Computed values

Formula  Space group  Case  Functional  Remark  Result
silanol-terminated SiO$_{2}$ (α-cristobalite, (101) face) with 4.9 single ≡Si–OH sites per nm²  -  surface O atom (bonded to H and Si, and to Y of the adsorbate; donating an H bond to O; level with the adsorbate-free surface's top heavy atom) beside the adsorbed product of the step O-Y(MeCp)2* + O3 → O-Y(MeCp)(MeCpO3)* (earlier: Y(MeCp)3 binds at O-H and loses MeCp as MeCpH), θ = 0.61 nm⁻²  HSE06 ΔSCF on r²SCAN+rVV10 geometries  its lab check passed, but had no case like this; the product may have lower forms  binding energy E$_{b}$ of the oxygen 1s level with respect to the vacuum level of the surface without adsorbates (calibrated to one measured line) 539.09 eV; binding energy offset of the oxygen 1s photoemission peak from the substrate's own peak 1.14 eV
Si DB with Si_2O backbonding near the Al$_{2}$O$_{3}$/Si(001) interface  -  0.6 Å into the Si from interface 1, the upper (001) face of Si against Al2O3, total charge 0, reaction: Si• + H2S → Si-SH + H  LC-ωPBE  one path at one site in one model; the bonds that change differ from those named; the released atom ends up bonded, not free; only one step of a longer route, starting from an intermediate; not checked against measurements  transition-state energy, E$_{TS}$, with the bare neutral dangling bond and H$_{2}$S in the gas phase as the energy zero 1.49 eV; final-state energy relative to the isolated neutral dangling bond and gas-phase H$_{2}$S 1.04 eV
attack of two HF on the Si-C bond of SiF$_{3}$-CH$_{2}$SiH$_{3}$ (cluster model for SiC or SiCO) in water  -  associative mechanism, 3 additional explicit waters, preformed etchant complex at 1 mol/L  PBE0-D3(BJ)/SMD//B3LYP-D4  this method missed its lab check; the change with temperature is unreliable  log10 of the reaction rate per bond in 1/s from the Eyring equation at 80 °C with the preassociated etchant complex at 1 M -9.6
bare cubic TaN(100), distorted  -  Si atom (bonded to 3 H and Si, and to N of the surface) of intact adsorbed Si2H6, coverage 0.65 per nm²  RPBE ΔSCF on r²SCAN+rVV10 geometries  its lab check passed, but had no case like this; the thin slab distorts; the surface is metastable, as it has a lower form; the slab is probably too thin, so it may be 0.4 eV off; at best metastable, as a reacted form is lower  Si 2p3/2 binding energy (referenced to the Fermi level, calibrated to one measured line) 101.21 eV
hydroxylated m-HfO$_{2}$($\bar{1}$11) with terminal and bridging OH coverages of 2.3 and 2.3 nm⁻²  -  surface Hf atom (bonded to 6 O, and to S of the adsorbate; 1.6 Å below the adsorbate-free surface's top heavy atom) beside intact adsorbed COS, θ = 0.76 nm⁻²  r²SCAN on r²SCAN+rVV10 geometries  at best metastable, as a reacted form is lower  ground-state partial charge on Hf from Bader analysis 2.62 e; Bader atomic charge q(Hf) in the core-hole final state, hole charge counted 2.72 e
[Au(C$_{2}$H$_{3}$O$_{2}$)$_{2}$]− in water  -  linear, singlet, ligand bound by 2 carboxyl O; ligand, in any protonation state: acetate  B3LYP-D4/C-PCM with no outer waters  -  length of the bond between Au and the carboxyl O of the ligand 2.040 angstrom
a-InGaO (In:Ga = 1:5)  -  O atom (bonded to 2 In and 1 Ga; to 3 In and 1 Ga without the defect; 3.63 Å from the defect) at interstitial H (charge +1; as a hydroxyl; nearest metals Ga at 2.3 Å, In at 2.6 Å, Ga at 2.7 Å, In at 2.9 Å and In at 2.9 Å)  r²SCAN  not checked against measurements; a learned potential made the glass; without the cell's charged background, about 0.2 eV higher per unit of positive charge; with the core hole its sign may differ  initial-state O 1s binding energy relative to the average for oxygen in the defect-free film 0.34 eV; initial-state O 1s core-level binding energy shift relative to the same atom in the defect-free structure 0.14 eV
aqueous [Ce(C4H5O6)(H2O)6]²⁺  -  square antiprismatic, doublet, ligand bound by 1 alcohol OH and 1 carboxyl O, protonated at alcohol O, carboxyl O and coordinated alcohol O; ligand, in any protonation state: L-tartrate  B3LYP-D4/C-PCM with no outer waters  -  length of the bond between Ce and the carboxyl O of the ligand 2.406 angstrom; bond length from Ce to the ligand's alcohol OH 2.597 angstrom; shortest Ce–OH2 bond length 2.550 angstrom; largest Ce–O$_{w}$ bond distance 2.602 angstrom
a shorted capacitor of polar (Pca21) Hf0.5Zr0.5O2 (111) between Ru(0001) electrodes  -  6 cation planes thick, ordered alloy, hcp Ru strained to fit the film, abrupt single-domain model, polarization counted from cubic fluorite, with W in place of the metal of the electrode's first plane at its top interface, polarized away from the top interface  RPBE on r²SCAN+rVV10 geometries  not checked against measurements  ΔSBH_n (top interface, relative to unmodified) -0.24 eV
pristine Cu$_{2}$O(111)  -  surface Cu atom (bonded to O, and to C, O and Mo of the adsorbate; 0.7 Å below the adsorbate-free surface's top heavy atom) beside intact adsorbed Mo(CO)6, θ = 0.81 nm⁻²  PBEsol ΔSCF on r²SCAN+rVV10 geometries  its lab check passed, but had no case like this; another termination may be more stable; the surface is metastable, as it has a lower form; partly dissociated, with a bond stretched by over 18%; includes a rearrangement of the slab; its calibration, in a metal, may not carry over; a bond of the surface opens; less sure for a transition metal in a compound  binding energy E$_{b}$ of the copper 2p3/2 level with respect to the vacuum level of the surface without adsorbates (calibrated to one measured line) 938.06 eV
AlN (aluminium nitride)  -  germanium-on-aluminum substitution paired with a sulfur-on-nitrogen substitution (GeAl–SN), charge -2, atom: Al with 3 N at 1.85 to 1.88 Å and 1 S at 2.22 Å, 2.2 Å from the defect  r²SCAN ΔSCF  such values missed their lab check, which had only other elements  Al 2p core-level shift relative to the perfect crystal -0.55 eV; initial-state term of ΔE$_{B}$(Al 2p) (defective minus perfect crystal) -0.35 eV; ΔE$_{B}$(Al 2p) due to final-state effects (vs. the pristine host) -0.20 eV
Pd diffusion along the Σ5(210)[001] STGB in fcc Cu  -  -  PBEsol  the same calculation in r2SCAN missed its lab check  ΔE$_{sub}$ of Pd relative to the most stable Pd state there 0.00 eV; relative stability of the Pd_Cu–V_Cu pair (energy above the most stable Pd state there) 0.39 eV; relative energy of the Pd interstitial or interstitialcy, referenced to the most stable Pd state there 0.23 eV
nitrogen vacancy with an added fluorine atom near the interface of SiO$_{2}$ deposited on GaN(1$\bar{1}$00)  -  0.5 Å from interface 1 on the GaN side  r²SCAN  one site in one model; the same calculation in HSE06 missed its lab check  thermodynamic charge-state transition energy (+2/0) from the valence band top of GaN 1.17 eV
beta-gallium sesquioxide  C2/m  carbon-on-oxygen substitution paired with an oxygen vacancy (CO–VO), O sites: CN = 3 to Ga, d$_{avg}$ = 1.91 Å, and CN = 4 to Ga, d$_{avg}$ = 2.01 Å, M = 1 μB (q = +1), 0 μB (q = 0), metastable at q = +1  DD-r²SCAN  one charge is never the lowest (negative U); the host also self-traps holes; from an extrapolated curve; such barriers missed their lab check, and real ones can be far lower  classical hole-capture energy barrier from the crossing of the configuration-coordinate curves, initial charge 0 1.10 eV
alpha-Al2O3  R-3c  interstitial Pt, net spin 0 μB at charge +2 and 1 μB at charge +1  HSE06 + one-dimensional multiphonon theory  other routes probably dominate; such values missed their lab check badly, and real capture can be far faster  electron trapping cross-section at 300 K, direct multiphonon mechanism, trap charge +2 before capture 2.9e-23 cm²; electron trapping cross-section at 150 K, direct multiphonon mechanism, trap charge +2 before capture 8.1e-24 cm²; electron trapping cross-section at 450 K, direct multiphonon mechanism, trap charge +2 before capture 1.4e-22 cm²; electron capture coefficient C$_{n}$ at 300 K by direct multiphonon capture, initial charge state +2 5.4e-16 cm³/s; E$_{a}$ of the electron capture cross section around 300 K, defect initially in charge state +2 0.08 eV; direct MPE hole capture cross section at 300 K (initial charge +1) 1.1e-24 cm²
GaP (gallium monophosphide)  -  nitrogen-on-phosphorus substitution paired with a phosphorus vacancy (NP–VP), charge state +1, C1 symmetry  HSE06 at r²SCAN's lattice  -  minimum N-Ga bond distance at the defect in the 64-site cell with one k-point 1.950 angstrom
amorphous In-Ga-Zn-O (In:Ga:Zn = 10:1:1)  -  O atom (bonded to 3 In and 1 Zn at 1.99 to 2.18 Å), pristine, quenched model 7  r²SCAN  such values missed their lab check; a learned potential made the glass  ¹⁷O QCC (C_Q) 1.51 MHz; quadrupole asymmetry parameter η 0.47
Ta-substituted rutile GeO$_{2}$ (P42/mnm) ([Ta] = 7.5×10²⁰ cm⁻³, 2.08% of Ge sites)  -  periodic dopants in charge state q = 0, undoped lattice parameters from r2SCAN, w/o SOC  r²SCAN  the same calculation in HSE06 missed its lab check; dopant states pin the Fermi level, so the carrier count is an estimate  Moss–Burstein shift from rigid-band filling of the pure host to the same electron concentration 0.495 eV; rigid-band conductivity effective mass of the pure host at the same free-electron density 0.327 m_0; unscreened plasma energy E$_{p}$ for an equal density of conduction electrons in the frozen band structure of the undoped crystal 0.922 eV
β-phase Si$_{3}$N$_{4}$(0001), clean and reconstructed  -  one impact of a neutral 50 eV Ar atom, 55° off-normal incidence, trajectory 0.82 Å from N 0.5 Å beneath the top and 1.53 Å from Si 1.9 Å beneath the top, 0 K substrate, depths referenced to the uppermost host atom, positive downward, negative above it  r²SCAN molecular dynamics  one trajectory, not a mean  instantaneous separation r between the projectile and its nearest neighbour at 25.9 fs 2.45 angstrom; instantaneous separation r between the projectile and its nearest neighbour at 30.2 fs 1.90 angstrom; instantaneous separation r between the projectile and its nearest neighbour at 42.1 fs 1.60 angstrom; instantaneous separation r between the projectile and its nearest neighbour at 43.4 fs 1.55 angstrom; instantaneous separation r between the projectile and its nearest neighbour at 56.7 fs 2.25 angstrom; instantaneous separation r between the projectile and its nearest neighbour at 87.2 fs 3.06 angstrom
α-PbO$_{2}$-type TiO$_{2}$ supercell of 16 formula units with 2 Ti replaced by In and another 1 by W  -  stress-free P1 structure, lowest-energy arrangement identified  r²SCAN+rVV10  not checked against measurements; the α-PbO2-type cell's phonons weren't tested  length of the shortest cell axis 4.580 angstrom; second-longest lattice constant 4.953 angstrom; largest of the lattice constants a, b and c 5.570 angstrom; V$_{f}$.u. 31.59 Å3; maximum atomic displacement from ideal positions 0.25 angstrom
2H-MoS2  P63/mmc  O on S's site next to Se on S's site, 2H polytype, at the measured lattice, charge 0, C1 symmetry, local vibrational mode: the highest of 4  HSE06  -  ω$_{harm}$ 567 cm⁻¹
cleavage of the Zr-N bond by aqueous F⁻ in the Zr(OH)$_{3}$-NH$_{2}$ cluster model of an oxidized Zr nitride surface  -  3 additional explicit H₂O, etchant at 1 mol L⁻¹, path starting with binding of the new group at the metal center  DLPNO-CCSD(T)/CBS//B3LYP-D4 plus ωB97M-V/SMD solvation  this method missed its lab check; includes the metal's uptake of water; the metal may hold too few waters  free energy of the Zr–F bond-forming transition state TS1 relative to the isolated reactants at 25 °C -32.9 kJ/mol
In$_{2}$O$_{3}$ in the amorphous phase  -  O atom (bonded to 4 In; 3.00 Å from the defect) at interstitial H (charge -1; as H on metal; nearest metals In at 1.9 Å, In at 2.8 Å, In at 2.8 Å, In at 3.1 Å and In at 3.5 Å)  HSE06 on r²SCAN geometries  such values missed their lab check; a learned potential made the glass; usually not the lowest form at this charge  ¹⁷O QCC (C_Q) -3.55 MHz
Nb_Ge-doped rutile-type GeO$_{2}$ (P42/mnm) at 4.17% Ge-site occupancy (1.5×10^21 cm^-3)  -  periodic dopants in charge state q = 0, undoped lattice parameters from r2SCAN, w/o SOC  TASK on r²SCAN geometries  not checked against measurements  total magnetization per dopant atom 1 μB; site-projected magnetic moment of Nb 0.82 μB; local magnetic moment on the neighbors of Nb -0.12 μB
GaN (gallium mononitride)  -  manganese-on-gallium substitution paired with a nitrogen vacancy (MnGa–VN), M$_{tot}$ = 4 μ_B at q = +1, M$_{tot}$ = 5 μ_B at q = 0, metastable state at q = +1  DD-r²SCAN  from an extrapolated curve; such barriers missed their lab check, and real ones can be far lower  classical hole-capture energy barrier from the crossing of the configuration-coordinate curves, initial charge 0 0.12 eV
hexagonal lanthanum sesquioxide  -  cobalt-on-lanthanum substitution (CoLa), charge -1, spin 3/2, about C3v symmetry, nucleus: Co with 4 O at 2.00 to 2.08 Å, part of the defect and with the most spin  HSE06  transition-metal guests' couplings missed their lab check; the orbital term is left out, and may be large  ⁵⁹Co HFC principal value A$_{ii}$ of least magnitude -73.0 MHz; principal component of A(⁵⁹Co) with intermediate magnitude -73.0 MHz; largest-magnitude principal value of the ⁵⁹Co hyperfine tensor -206 MHz; core spin-polarization correction to the ⁵⁹Co isotropic hyperfine parameter a$_{iso}$ -228 MHz
the reaction SiH2I2* → SiHI2* + H* on Si-terminated NbSi2(10-12) precovered with 7.8 CH3 per nm²  -  1.53 nm² cell  harmonic transition-state theory on optB88-vdW//rev-vdW-DF2  the same calculation in rev-vdW-DF2 missed its lab check on clean surfaces' barriers; the surface itself rearranges; the layer rearranges into a higher form than its reference, and a lower one may exist; an adsorbate has partly split; may include a further rebuilding of the surface  log10(k$_{rev}$/s⁻¹) at 300 °C, per site at unit coverages 0.9
monoclinic (P21/c) Hf0.25Zr0.75O2 with Gd on 6.25% of the cation sites and compensating vacancies on 1.56% of the O sites  -  stress-free, one quasi-random Zr23Hf7Gd2O63 cell  r²SCAN+rVV10  -  mean BEC of Gd 3.97 e; mean BEC of Zr 5.26 e; mean BEC of Hf 5.13 e; mean BEC of O -2.62 e
CH$_{3}$O adsorbed on the Ir(211) surface with 1.6 preadsorbed Cp ligands per nm²  -  in-plane cell area 1.82 nm²  rev-vdW-DF2  this method missed its lab check on clean surfaces; the clean surface's cell may differ in width  adsorption energy relative to that on the clean surface (positive = destabilized) 0.13 eV
H/4H-SiC(11$\bar{2}$0) at 29.8 H per nm², starting from the bare surface  -  surface area of 1.07 nm² per cell  r²SCAN+rVV10  a rebuilt layer, which a real surface needn't reach  Q$_{Bader}$ (mean, before modification) of surface C that ends up bonded to 1 added H -2.82 e; average Bader charge on surface C atoms with 1 added H, after surface modification -2.20 e; mean C–Si back-bond length before modification, for back bonds that stay intact, surface C bonded to 1 of the added H 1.849 angstrom; ⟨d(C–Si)⟩ of the intact back bonds after modification for surface C bonded to 1 of the added H atoms 1.868 angstrom
lattice diffusion of B in Ru  -  -  r²SCAN  this method missed its lab check  ΔE$_{sub}$ of B relative to the most stable B state there 1.07 eV; E(B_i) − E(most stable B state there) 0.00 eV
cubic Y2O3  Ia-3  Zn on Y's site, charge 0, spin 1/2, on the Y site with 6 O at a mean 2.28 Å, about C1 symmetry, nucleus: O with 3 Y at 2.26 to 2.37 Å, with the most spin  HSE06  a lower, rearranged state exists  atomic p spin population ρ$_{p}$ (PAW sphere) 0.664 electrons